- Co2Ir2Ru, (0001)-cut slab, approximately 10 Å thick, indexed in the ordered unit cell, with Cu on the outermost Ir sites: PBEsol+SOC density of electronic states g(E) within roughly 0.2 eV on either side of the Fermi level 1.091 states/eV per atom, maximum local spin moment 1.134 Bohr magnetons, maximum absolute local orbital moment 0.072 Bohr magnetons